{"formula": "4H-SiC", "sg": "P63mc", "case": "O on C's site next to Sc on Si's site, 4H polytype, charge 0, spin 1/2, on the hexagonal site of C and the quasi-cubic site of Si, about C1 symmetry, nucleus: Si with 4 C at 1.83 to 1.90 Å, 3.06 Å from the atom with the most spin", "xc": "HSE06 hybrid DFT", "remark": "the isotropic part lacks core polarization", "principal ²⁹Si hyperfine value (smallest in size) [MHz]": -19.7, "principal ²⁹Si hyperfine value (middle in size) [MHz]": -20.2, "principal ²⁹Si hyperfine value (largest in size) [MHz]": -22.2}
{"formula": "diamond cubic Si", "case": "substitutional S impurity adjacent to interstitial Ni, charge +1, spin 1/2, about C1 symmetry, nucleus: Si with 1 Ni at 2.28 Å and 3 Si at 2.31 to 2.34 Å, 2.28 Å from the atom with the most spin", "xc": "HSE06 hybrid DFT", "remark": "the isotropic part lacks core polarization", "principal ²⁹Si hyperfine value (smallest in size) [MHz]": -15.7, "principal ²⁹Si hyperfine value (middle in size) [MHz]": -15.9, "principal ²⁹Si hyperfine value (largest in size) [MHz]": -80.9}